{"formula": "bare Ru(0001) vs. bare amorphous HfO2", "case": "initial uptake of (1-ethyl-1,4-cyclohexadiene)(ethylbenzene)ruthenium with no inhibitor, p_precursor = 10 Pa", "xc": "transition-state theory on optB88-vdW//r2SCAN+rVV10 (no better than guessing on published processes)", "remark": "r2SCAN+rVV10 missed its lab check on sticking probabilities; first steps on ideal surfaces, not a film's selectivity; one patch of a glass that a learned potential made; this approach missed its lab check on selectivity; uptake on Ru(0001) may be too high; uptake on bare HfO2 is rough", "log10 of the uptake rate on Ru(0001) over that on bare HfO2 (150 °C)": 0.0, "log10 of the uptake rate on Ru(0001) over that on bare HfO2 (350 °C)": 2.1}